Computed values

According to r2SCAN on HSE06 geometries, a vacancy of P next to interstitial H in zinc-blende InP [F-43m] (charge +1, spin 1/2, about Cs symmetry, nucleus: In with 3 P at 2.56 to 2.60 Å, with the most spin) (remark: this charge is never the stable one) has a local spin population from Voronoi analysis of 0.399 electrons.
At the PBEsol on HSE06 geometries level, H_{i}–Al_{Y} in bixbyite Y2O3 (charge +2, spin 1/2, on the Y site with 6 O at a mean 2.28 Å, about C1 symmetry, nucleus: Y with 6 O at 2.19 to 2.41 Å, 2.32 Å from the atom with the most spin) shows a local spin population from Voronoi analysis of -0.005 electrons.